BeCd2STe2 (P63mc)
functional: DFT-PBEsol
cell volume per atom: 26.8 A^3/atom

AlSr3O (Pm-3m)
functional: N12
cell volume per atom: 26.4 A^3/atom

Cd2HgS2Te (P3m1)
functional: PET-OMat-S (machine-learned potential)
cell volume per atom: 29.6 A^3/atom

AlB2-type NbB2
functional: SCAN
cell volume per atom: 9.2 A^3/atom

Al2In4AsP5 (P3m1)
functional: DFT-PBEsol
cell volume per atom: 24.1 A^3/atom

BaSrAu4 (Immm)
functional: DFT-r2SCAN
cell volume per atom: 27.0 A^3/atom

AuNbTiZr (Cmm2)
functional: PET-OMat-S (machine-learned potential)
cell volume per atom: 18.8 A^3/atom

Al2Mg2CaSe6 (P1)
functional: DFT-r2SCAN
cell volume per atom: 28.1 A^3/atom

GaBNAs (Amm2)
functional: r2SCAN+D3(BJ)
cell volume per atom: 16.3 A^3/atom

SnZrI6 (R-3)
functional: DFT-r2SCAN
cell volume per atom: 41.1 A^3/atom

AuRu (P4/nmm)
functional: HISS
cell volume per atom: 15.3 A^3/atom

ordered PtSe0.5S0.5 (Fmmm), -0.75% [100] uniaxial strain
functional: DFT (LDA)
cell volume per atom: 19.2 A^3/atom